According to PBE, a (110)-oriented film of PdNi3 (approximately 8 Å thick, {111} in cubic notation) has a D(E) averaged from about 0.2 eV below to about 0.2 eV above EF of 1.693 states/eV per atom, a DOS spin polarization near EF of -80.30 % and a largest single-site spin moment (m_max) of 0.751 μB.